| formula | symmetry | method | nearest neighbours (Hf–Pt) [Å] | nearest neighbours (Ca–Pt) [Å] |
|---|---|---|---|---|
| tetragonal intermetallic CaHfPt2 | P4/mmm, #123 | r2SCAN meta-GGA | 2.79 | 3.17 |